DFT results

CuFeAsO6 in C2/c by r²SCAN+U → electrons per atom (filled shells, As 4p) 1.1, band centre from the valence band top (filled shells, As 4p) -5.54 eV, electrons per atom (filled shells, O 2p) 4.9, band centre from the valence band top (filled shells, O 2p) -2.93 eV
RhZnIn2 in P63/mmc by r2SCAN → electrons per atom (filled shells, Rh 4d) 8.6, band centre from the Fermi level (filled shells, Rh 4d) -2.56 eV, electrons per atom (filled shells, Zn 3d) 10, band centre from the Fermi level (filled shells, Zn 3d) -7.57 eV, electrons per atom (filled shells, In 5s) 1.0, band centre from the Fermi level (filled shells, In 5s) -6.75 eV
Sc5Ni2Ge in I4/mcm by r2SCAN → electrons per atom (filled shells, Ge 4p) 3.5, band centre from the Fermi level (filled shells, Ge 4p) -2.48 eV
Sr3SnGe3 in Cmcm by r2SCAN → electrons per atom (filled shells, Ge 4p) 3.4, band centre from the Fermi level (filled shells, Ge 4p) -2.21 eV
Zr5Rh4Cu in P4/mmm by r2SCAN → electrons per atom (filled shells, Zr 4d) 3.0, band centre from the Fermi level (filled shells, Zr 4d) -2.79 eV, electrons per atom (filled shells, Rh 4d) 8.3, band centre from the Fermi level (filled shells, Rh 4d) -3.25 eV, electrons per atom (filled shells, Cu 3d) 9.6, band centre from the Fermi level (filled shells, Cu 3d) -3.30 eV
LiCrUSe4 in Imma by r2SCAN → electrons per atom (filled shells, Cr 3d) 4.7, band centre from the Fermi level (filled shells, Cr 3d) -2.77 eV, electrons per atom (filled shells, U 6d) 2.3, electrons per atom (filled shells, U 5f) 2.9, band centre from the Fermi level (filled shells, U 5f) -0.93 eV, electrons per atom (filled shells, Se 4p) 4.6
BaSrIn2Ge2 in P-3m1 by r2SCAN → electrons per atom (filled shells, Ge 4s) 1.4, band centre from the Fermi level (filled shells, Ge 4s) -8.61 eV, electrons per atom (filled shells, Ge 4p) 3.3, band centre from the Fermi level (filled shells, Ge 4p) -2.51 eV
Cs2KRhF6 in Fm-3m by r2SCAN → electrons per atom (filled shells, F 2p) 5.7, band centre from the valence band top (filled shells, F 2p) -3.91 eV
Ti3MnAl3Ge2 in P-62m by r2SCAN → electrons per atom (filled shells, Ge 4s) 1.3, band centre from the Fermi level (filled shells, Ge 4s) -9.89 eV, electrons per atom (filled shells, Ge 4p) 3.2, band centre from the Fermi level (filled shells, Ge 4p) -3.94 eV
K2Cu2Cl7 in P-1 by r²SCAN+rVV10 → electrons per atom (filled shells, K 3p) 6.0, band centre from the valence band top (filled shells, K 3p) -11.69 eV, electrons per atom (filled shells, Cu 3d) 9.3, band centre from the valence band top (filled shells, Cu 3d) -2.43 eV, electrons per atom (filled shells, Cl 3p) 5.5, band centre from the valence band top (filled shells, Cl 3p) -1.91 eV
Ni3Pt4Ga2 in C2/m by r2SCAN → electrons per atom (filled shells, Ni 3d) 8.8, band centre from the Fermi level (filled shells, Ni 3d) -1.87 eV, electrons per atom (filled shells, Pt 5d) 9.0, band centre from the Fermi level (filled shells, Pt 5d) -3.81 eV, electrons per atom (filled shells, Ga 4s) 1.2, band centre from the Fermi level (filled shells, Ga 4s) -7.85 eV
BaRhAsO6 in P312 by r2SCAN → electrons per atom (filled shells, Ba 5p) 5.9, band centre from the valence band top (filled shells, Ba 5p) -10.89 eV, electrons per atom (filled shells, Rh 4d) 6.7, band centre from the valence band top (filled shells, Rh 4d) -3.98 eV, electrons per atom (filled shells, As 4s) 0.7, band centre from the valence band top (filled shells, As 4s) -9.38 eV
Pt2PdSn in P4/mmm by r2SCAN → electrons per atom (filled shells, Sn 5p) 2.4, band centre from the Fermi level (filled shells, Sn 5p) -5.07 eV
NaCeVO5 in C2/c by r2SCAN → electrons per atom (filled shells, Ce 5d) 1.4, band centre from the valence band top (filled shells, Ce 5d) -2.63 eV, electrons per atom (filled shells, Ce 4f) 0.9, band centre from the valence band top (filled shells, Ce 4f) -1.12 eV, electrons per atom (filled shells, V 3d) 2.9, band centre from the valence band top (filled shells, V 3d) -3.19 eV
CuCrRuO6 in Cc by r²SCAN+U → electrons per atom (filled shells, Cu 3d) 9.2, band centre from the valence band top (filled shells, Cu 3d) -3.89 eV, electrons per atom (filled shells, Cr 3d) 3.9, band centre from the valence band top (filled shells, Cr 3d) -3.50 eV, electrons per atom (filled shells, Ru 4d) 5.5, band centre from the valence band top (filled shells, Ru 4d) -4.78 eV
TlPa(BO3)2 in C2/c by r2SCAN → electrons per atom (filled shells, Tl 6s) 1.9, band centre from the valence band top (filled shells, Tl 6s) -2.08 eV, electrons per atom (filled shells, Tl 6p) 0.4, band centre from the valence band top (filled shells, Tl 6p) -2.43 eV, electrons per atom (filled shells, Pa 6d) 1.6, band centre from the valence band top (filled shells, Pa 6d) -3.67 eV
Rb2TlHoF6 in I4/m by r2SCAN → electrons per atom (filled shells, Ho 5d) 1.1, band centre from the valence band top (filled shells, Ho 5d) -3.17 eV, electrons per atom (filled shells, F 2p) 5.7, band centre from the valence band top (filled shells, F 2p) -2.58 eV
CsAuBrCl2 in I4/mmm by r²SCAN+rVV10 → electrons per atom (filled shells, Cs 5p) 6.0, band centre from the valence band top (filled shells, Cs 5p) -7.27 eV, electrons per atom (filled shells, Au 5d) 9.3, band centre from the valence band top (filled shells, Au 5d) -3.32 eV, electrons per atom (filled shells, Br 4p) 5.5, band centre from the valence band top (filled shells, Br 4p) -2.15 eV
Zn3Ga7 in C2/m by r2SCAN → electrons per atom (filled shells, Zn 3d) 9.9, band centre from the Fermi level (filled shells, Zn 3d) -7.79 eV, electrons per atom (filled shells, Ga 4s) 1.3, band centre from the Fermi level (filled shells, Ga 4s) -5.81 eV, electrons per atom (filled shells, Ga 4p) 2.2, band centre from the Fermi level (filled shells, Ga 4p) -4.10 eV
SrV2SbO8 in C2/m by r²SCAN+U → electrons per atom (filled shells, V 3d) 3.0, band centre from the Fermi level (filled shells, V 3d) -5.80 eV, electrons per atom (filled shells, Sb 5s) 0.9, band centre from the Fermi level (filled shells, Sb 5s) -9.01 eV, electrons per atom (filled shells, Sb 5p) 1.1, band centre from the Fermi level (filled shells, Sb 5p) -7.74 eV
HfZr2IrAu2Al3 in Amm2 by r2SCAN → electrons per atom (filled shells, Hf 5d) 3.0, band centre from the Fermi level (filled shells, Hf 5d) -2.46 eV, electrons per atom (filled shells, Zr 4d) 3.0, band centre from the Fermi level (filled shells, Zr 4d) -2.20 eV, electrons per atom (filled shells, Ir 5d) 8.0, band centre from the Fermi level (filled shells, Ir 5d) -3.34 eV
InSn3 in P-6m2 by r2SCAN → electrons per atom (filled shells, Sn 5p) 2.3, band centre from the Fermi level (filled shells, Sn 5p) -3.30 eV
C6H8N2O4 in P21/c by r²SCAN+rVV10 → electrons per atom (filled shells, N 2p) 1.9, band centre from the valence band top (filled shells, N 2p) -7.43 eV
Ca3Ni4Al2 in C2/m by r2SCAN → electrons per atom (filled shells, Ni 3d) 9.0, band centre from the Fermi level (filled shells, Ni 3d) -1.70 eV, electrons per atom (filled shells, Al 3p) 2.8, band centre from the Fermi level (filled shells, Al 3p) -2.62 eV
RbLiTb2S4 in Cmcm by r2SCAN → electrons per atom (filled shells, Rb 4p) 6.0, band centre from the valence band top (filled shells, Rb 4p) -9.56 eV, electrons per atom (filled shells, Tb 5d) 1.8, electrons per atom (filled shells, S 3p) 4.9, band centre from the valence band top (filled shells, S 3p) -1.48 eV
BaSrMgAsP in Cmc21 by r²SCAN+rVV10 → electrons per atom (filled shells, Ba 5p) 6.0, band centre from the valence band top (filled shells, Ba 5p) -12.87 eV, electrons per atom (filled shells, As 4s) 1.8, band centre from the valence band top (filled shells, As 4s) -9.43 eV, electrons per atom (filled shells, As 4p) 5.0, band centre from the valence band top (filled shells, As 4p) -1.29 eV
Np(HF2)F4 in C2/m by r²SCAN+rVV10 → electrons per atom (filled shells, Np 6d) 1.2, band centre from the valence band top (filled shells, Np 6d) -4.83 eV, electrons per atom (filled shells, Np 5f) 3.5, band centre from the valence band top (filled shells, Np 5f) -1.90 eV, electrons per atom (filled shells, H 1s) 0.3, band centre from the valence band top (filled shells, H 1s) -8.15 eV
NiPt6Cu in P4/mmm by r2SCAN → electrons per atom (filled shells, Ni 3d) 8.7, band centre from the Fermi level (filled shells, Ni 3d) -2.09 eV, electrons per atom (filled shells, Pt 5d) 9.0, band centre from the Fermi level (filled shells, Pt 5d) -3.54 eV, electrons per atom (filled shells, Cu 3d) 9.7, band centre from the Fermi level (filled shells, Cu 3d) -2.28 eV
CuNiCoS4 in Imma by r2SCAN → electrons per atom (filled shells, Cu 3d) 9.6, band centre from the Fermi level (filled shells, Cu 3d) -2.83 eV, electrons per atom (filled shells, Ni 3d) 8.5, band centre from the Fermi level (filled shells, Ni 3d) -3.18 eV, electrons per atom (filled shells, Co 3d) 7.6, band centre from the Fermi level (filled shells, Co 3d) -2.16 eV
Zr2Pd4ZnAl in P-3m1 by r2SCAN → electrons per atom (filled shells, Al 3p) 2.3, band centre from the Fermi level (filled shells, Al 3p) -3.06 eV
Cs2IrBr2F4 in I4/mmm by r²SCAN+rVV10 → electrons per atom (filled shells, F 2p) 5.6, band centre from the valence band top (filled shells, F 2p) -4.66 eV
BaMg6Ga4 in P-6m2 by r2SCAN → electrons per atom (filled shells, Ba 5p) 6.0, band centre from the Fermi level (filled shells, Ba 5p) -14.03 eV, electrons per atom (filled shells, Ga 4s) 1.6, band centre from the Fermi level (filled shells, Ga 4s) -6.31 eV, electrons per atom (filled shells, Ga 4p) 3.4, band centre from the Fermi level (filled shells, Ga 4p) -2.31 eV